Rb2WClBr5 in I4mm, neutral W vacancy, 36-atom cell
functional: DFT (PBEsol)
remark: doubtful: a missing or small moment may come from starting with too little spin, or none
average DOS within approximately ±0.4 eV of the Fermi level: 0.595 states/eV per atom

D019 MoIr3, Ag atom occupying an Ir lattice site, 1 in 18
functional: HSE06 hybrid DFT
average DOS within approximately ±0.4 eV of the Fermi level: 0.486 states/eV per atom